First-principles data

C4MoNb2W (P3m1, No. 156), (11-20) facet, film thickness 4.4 Å by HSE => computed band gap 0.00 eV
Al4NiPt3 (P4/mmm, No. 123) by HSE => density of states within about 0.4 eV of the Fermi level 0.292 states/eV per atom